transition-state theory on HSE06-D3(BJ)//r²SCAN+rVV10 with a CCSD(T) cluster correction run on H-Si(111) surface, reaction SnH4(g) + H* → SnH3* + H2(g) (exchange with a surface group; the molecule's Sn atom gives one of its own H atoms to the leaving group, and takes the surface's) at a surface Si atom, periodic cell with a 1.15 nm² cross section (remark: not checked against measurements) finished: log10 of the reaction rate per free site (s⁻¹) from the gas phase at 1 Torr and 400 °C = -9.6, log10 of the reaction rate per free site (s⁻¹) from the gas phase at 1 Torr and 600 °C = -6.2, log10 of the reaction rate per free site (s⁻¹) from the gas phase at 1 Torr and 800 °C = -4.0, log10 of the reaction rate per free site (s⁻¹) from the gas phase at 1 Torr and 1000 °C = -2.4, log10(kf/s⁻¹) at 400 °C starting from the adsorbed pre-reaction complex = -2.3
transition-state theory on HSE06-D3(BJ)//r²SCAN+rVV10 run on α-cristobalite SiO2(101) with 4.9 single silanols per nm², reaction O-SiCl3* + OH → O-SiCl2(OH)* + Cl (ligand's substitution by a radical; following O-H* + SiCl4 → O-SiCl3* + HCl; the grafted Si is bonded to one O of the surface), 1.63 nm² cell (remark: not checked against measurements; a barrierless path may exist; a lower path may exist) finished: log10 of the reaction rate per free site (s⁻¹) from the gas phase at 1 Torr and 100 °C = 1.6, log10 of the reaction rate per free site (s⁻¹) from the gas phase at 1 Torr and 200 °C = 1.9, log10 of the reaction rate per free site (s⁻¹) from the gas phase at 1 Torr and 300 °C = 2.1, log10 of the reaction rate per free site (s⁻¹) from the gas phase at 1 Torr and 400 °C = 2.3